DFT results

1. CaMgCu2P2 (P-3m1), (11-20)-oriented surface, 5.9 Å thick layer: HSE06 calculated minimum direct band gap 0.636 eV
2. AgCd2AlS4 (I-42m), (100)-oriented surface, 14.3 Å thick layer: HSE03 calculated minimum direct band gap 2.116 eV
3. YHBrI (P6_3mc), two-dimensional structure, 4 ML: HISS calculated minimum direct band gap 4.338 eV
4. CdSnO2 (P2_1/m), (110)-oriented surface, 8.3 Å thick layer: HSE06 calculated minimum direct band gap 2.130 eV
5. GeTe (P3m1), two-dimensional structure, 3 ML: HSE06 calculated minimum direct band gap 1.371 eV
6. ordered Cd0.25Zn0.75Te (R3m), (11-20)-oriented surface, 4.4 Å thick layer: HSE06 calculated minimum direct band gap 3.068 eV
7. MgCuAs (P3m1), (11-20)-oriented surface, 8.2 Å thick layer: HSE12s calculated minimum direct band gap 0.570 eV
8. Pb3SeTe2 (C2/c), (010)-oriented surface, 13.4 Å thick layer: HSE06 calculated minimum direct band gap 1.452 eV